DFT results

Formula, Method, Remark, "Binding energy at the global-minimum site with respect to the free atom, positive if bound [eV]", "ETS (through-sheet penetration, free atom = 0) [eV]", "Adsorption energy at the most stable site relative to bulk Ni, negative if more stable than the bulk [eV]", ETS for penetration vs. bulk Ni [eV]
single Ni atom on freestanding pristine monolayer InSe, r²SCAN+rVV10, this method missed its lab check, 3.74, -2.32, 1.10, 2.53